{"compound": "Mg3ZrRh4", "space_group": "#166", "method": "PBEsol", "formation energy [eV per atom]": -0.6}
{"compound": "Y2InSc3O6", "space_group": "#12", "method": "r2SCAN+D3(BJ)", "formation energy [eV per atom]": -2.7}
{"compound": "Mg3ZrPt4", "space_group": "Im-3m", "method": "PBEsol", "formation energy [eV per atom]": -0.8}
{"compound": "InZnAs2", "space_group": "P2/m", "method": "PET-OMat-S (machine-learned potential)", "formation energy [eV per atom]": 0.0}
{"compound": "TaMoCo2", "space_group": "Cmmm", "method": "HSE06", "remark": "doubtful: it includes the strain energy of another functional's geometry", "formation energy [eV per atom]": 0.3}
{"compound": "Cd3S2Se", "space_group": "#71", "method": "PBEsol", "formation energy [eV per atom]": -0.5}
{"compound": "Ba2Pt2ZnCd", "space_group": "C2/m", "method": "PBEsol", "formation energy [eV per atom]": -0.6}
{"compound": "InGa3AsSb3", "space_group": "R3m", "method": "PET-OMAD-S (machine-learned potential)", "formation energy [eV per atom]": -0.1}
{"compound": "ordered Y3GeTe1.5Se0.5", "space_group": "#5", "method": "SevenNet-l3i5 (machine-learned potential)", "formation energy [eV per atom]": -1.4}
{"compound": "KNaI2Cl4", "space_group": "P-1", "method": "PBEsol", "formation energy [eV per atom]": -1.1}
{"compound": "Re4S4Te3Se", "space_group": "R3m", "method": "PBEsol", "formation energy [eV per atom]": -0.5}
{"compound": "NaLaIn2Cl6", "space_group": "#146", "method": "MS0", "formation energy [eV per atom]": -1.7}